DFT results

According to r2SCAN with HSE06 band edges, the point defect Cl(O) in wolframite indium orthoniobate (at (0.24, 0.12, 0.6), Wyckoff 4g, synthesis conditions most conducive to this defect) has a formation energy with Fermi level in mid gap of 0.77 eV.
At the r2SCAN with HSE06 band edges level, the point defect Cl(O) in R-diniobium pentoxide (C2/m) (most favourable growth environment for this defect, position 4i, (x, y, z) = (0.15, 0, 0.51)) (remark: further charges may be stable) shows a formation energy with Fermi level in mid gap of -0.07 eV.
At the r2SCAN with HSE06 band edges level, interstitial Ba in BaAu2O4 (I41/a) (in equilibrium with the phases into which the crystal would decompose) (remark: further charges may be stable) shows a formation energy with Fermi level in mid gap of 5.50 eV.
According to r2SCAN with HSE06 band edges, the point defect La(Ba) in triclinic Ba4TiN4 (P-1) (2i, frac. coords. 0.21 0.01 0.06, atomic μ fixed by the host's decomposition phases) (remark: further charges may be stable) has a formation energy with Fermi level in mid gap of -0.01 eV.
At the r2SCAN with HSE06 band edges level, the point defect Sr(i) in trigonal BaSr2O3 (P-3m1) (optimal growth conditions for forming the defect) (remark: further charges may be stable) shows a formation energy with Fermi level in mid gap of 1.75 eV.
According to r2SCAN with HSE06 band edges, Sc on Al's site in Sr6Sc2Al4O15 (C2) (site 4c at 0.19 0.04 0.76, in the growth that favours it most) (remark: further charges may be stable) has a formation energy with Fermi level in mid gap of 0.91 eV.
At the r2SCAN with HSE06 band edges level, the point defect La(Ba) in monoclinic Ba2BiSbO6 (optimal growth conditions for forming the defect) shows a formation energy with Fermi level in mid gap of 0.80 eV.
According to r2SCAN with HSE06 band edges, the point defect Hf(Sn) in alpha-PbO2-type tin(IV) oxide (optimal growth conditions for forming the defect) has a formation energy with Fermi level in mid gap of 0.23 eV.
According to r2SCAN with HSE06 band edges, Sc on Al's site in alpha-Al2O3 (R-3c) (in the growth that favours it most) has a formation energy with Fermi level in mid gap of 1.06 eV.
According to r2SCAN+rVV10 with HSE06 band edges, the point defect Cl(O) in monoclinic Pb2Ti3O8 (C2/m) (most favourable growth environment for this defect, position 4i, (x, y, z) = (0.4, 0, 0.54)) (remark: further charges may be stable) has a formation energy with Fermi level in mid gap of 0.62 eV.
According to r2SCAN+rVV10 with HSE06 band edges, the point defect Mn(In) in monoclinic Na3Tm2InSe6 (C2/m) (optimal growth conditions for forming the defect) has a formation energy with Fermi level in mid gap of 0.00 eV.
According to r2SCAN+rVV10 with HSE06 band edges, Mn on Ge's site in Ag2CdGeTe2Se2 (C2) (in the growth that favours it most) (remark: further charges may be stable) has a formation energy with Fermi level in mid gap of 1.20 eV.
At the r2SCAN with HSE06 band edges level, the point defect La(Ba) in trigonal barium metaantimonate (P-31m) (optimal growth conditions for forming the defect) (remark: further charges may be stable) shows a formation energy with Fermi level in mid gap of -0.61 eV.
At the r2SCAN with HSE06 band edges level, the point defect Sc(Hf) in monoclinic hafnium(IV) oxide (optimal growth conditions for forming the defect) shows a formation energy with Fermi level in mid gap of -0.39 eV.
At the r2SCAN with HSE06 band edges level, the point defect W(Sb) in rhombohedral Ba2NdSbO6 (R-3) (optimal growth conditions for forming the defect) (remark: further charges may be stable) shows a formation energy with Fermi level in mid gap of -0.32 eV.
At the r2SCAN with HSE06 band edges level, S on F's site in orthorhombic BaF2 (Pnma) (site 4c at 0.47 0.25 0.83, in the growth that favours it most) (remark: further charges may be stable) shows a formation energy with Fermi level in mid gap of 1.84 eV.